Calculations on the (101) surface of Li6S2Se [I4/mmm] (15.8 Å film) with vdW-DF (remark: doubtful: it includes the strain energy of another functional's geometry) yield a surface energy σ of 0.57 J/m^2.

With hybrid DFT (HSE06), we obtain for Te substituting for Hf in cotunnite HfO2 [Pnma] (1 in 8) a theoretical widest band gap in the vicinity of the Fermi level of 4.252 eV and a theoretical HOMO-LUMO energy gap ΔEHL of 4.252 eV. Experimentally, undoped HfO2 (phase not stated) has a band gap of 5.55 eV.

Calculations on a BaHfSe3(001) slab [No. 63] (d_slab = 7.8 Å) with BEEF-vdW yield an E_vac − E_VBM of 4.70 eV.

Calculations on the Sb_As defect in Th3P4-type As4Np3 (1 of 16 replaced) with hybrid DFT (HSE06) yield a near-Fermi-level density of states (DOS, window half-width ≈ 0.4 eV) of 0.453 states/eV per atom, a DOS spin polarization near EF of 34.53 %, a M_tot per cell of 37.97 μB and a largest atomic spin magnetic moment of 3.307 μB.

Calculations on Tl3InTe2 [Cm] with DFT (PBEsol) yield a mixing energy relative to In2Te and Tl2Te in the P63/mmc structure of 3.452 meV atom⁻¹.

Calculations on a neutral Fe interstitial in BaFe2C2 [I4/mmm] (25-atom cell, from the pure elements) with DFT (r2SCAN) (remark: doubtful: it includes the strain energy of another functional's geometry) yield a ΔEf of 3.03 eV.

Calculations on NTiV [No. 129] with DFT (PBEsol) yield a near-Fermi-level density of states (DOS, window half-width ≈ 0.2 eV) of 0.467 states/eV per atom.

Calculations on AgAuIr2Ti8 [No. 139] with MACE-MPA-0 (machine-learned potential) yield a B0 of 158 GPa.

Calculations on the As_Se defect (next to 2 Hg and 2 Zn) in CdHg2Se5Zn2 [No. 22] (1 of 15 replaced) with hybrid DFT (HSE06) yield a theoretical widest band gap in the vicinity of the Fermi level of 0.746 eV and a theoretical HOMO-LUMO energy gap ΔEHL of 0.000 eV.

With DFT (r2SCAN), we obtain for K4Cu2SbBi [Amm2] a B0 of 19 GPa.

With DFT (r2SCAN), we obtain for Cu2PrSn2 [No. 129] a near-Fermi-level density of states (DOS, window half-width ≈ 0.2 eV) of 1.520 states/eV per atom, a DOS spin polarization near EF of 73.24 % and a largest atomic spin magnetic moment of 2.351 μB.

With r2SCAN+SOC, we obtain for Pt substituting for Cu (site 1 of 3) in PdCu5 [Cmmm] (1 in 30) a near-Fermi-level density of states (DOS, window half-width ≈ 0.4 eV) of 0.315 states/eV per atom.

With DFT (LDA), we obtain for a Se4SnY5(100) slab [No. 87] (d_slab = 18.3 Å) (remark: doubtful: it includes the strain energy of another functional's geometry) a surface energy σ of 0.94 J/m^2.

Calculations on BaF10SrY2 [No. 12] with DFT (PBEsol) (remark: doubtful) yield a hole effective mass (harmonic mean over directions) of 1.137 m_0.

Calculations on Mg4Ag3Ge [R-3m] with SevenNet-l3i5 (machine-learned potential) yield an atomic volume of 18.8 A^3/atom.

With hybrid DFT (HSE06), we obtain for the neutral Pb_Sn defect in Pb3SSe4Sn2 [No. 139] (30-atom host supercell, chemical potentials taken from the elemental phases) (remark: doubtful: the cells may differ in a second way, such as a distortion that only some of them made, so their differences needn't come from the stated change) a ΔEf of -0.48 eV.

Calculations on CdPb5S6 [No. 164] with PET-MAD-S 1.6 (machine-learned potential) yield an E_f of -0.71 eV/atom.

Calculations on the neutral V_O defect in As2FeO [No. 26] (32-atom host supercell, chemical potentials taken from the elemental phases) with r2SCAN+rVV10 yield a ΔEf of 3.58 eV.

Calculations on the neutral V_Ir defect in Fe3Ir [No. 166] (32-atom host supercell) with DFT (PBEsol) yield a near-Fermi-level density of states (DOS, window half-width ≈ 0.4 eV) of 0.927 states/eV per atom, a DOS spin polarization near EF of -1.91 %, a M_tot per cell of 66.33 μB and a largest atomic spin magnetic moment of 2.739 μB.

With DFT (r2SCAN), we obtain for an Al3Rh2(0001) slab [No. 164] (d_slab = 10.2 Å) a mean nearest-neighbour (NN) spacing of 2.511 Å, a separation of the film's two opposite outermost atomic planes of 8.438 Å and a minimum atomic pair distance r_min of 2.488 Å.

Calculations on a GeLa4Mg3(110) slab [No. 123] (d_slab = 13.9 Å) with DFT (PBEsol) yield an electron work function of 3.34 eV.

Calculations on Zn substituting for Al in InGa2AlAs4 [Amm2] (1 in 4) with AM05 (remark: doubtful: it includes the strain energy of another functional's geometry) yield a substitution energy of 1.10 eV.

With MACE-MPA-0 (machine-learned potential), we obtain for the neutral V_Pt defect (site 1 of 4) in Ca2GaP3Pt7 [No. 119] (26-atom host supercell, chemical potentials taken from the elemental phases) a ΔEf of 1.18 eV.

With hybrid DFT (HSE06), we obtain for the (100) surface of K2LaReN4 [I-4] (15.2 Å film) an EA of 1.36 eV.